Q: What does PBEsol+DMFT give for ZrTaNb₆ (Amm2) (+3.6% shear strain between [001] and [010])?
A: The largest lasting moment of a d shell in the paramagnet is 0.179 μB, the largest instantaneous moment of a d shell is 1.756 μB and the mass enhancement of the quasiparticles is 1.098.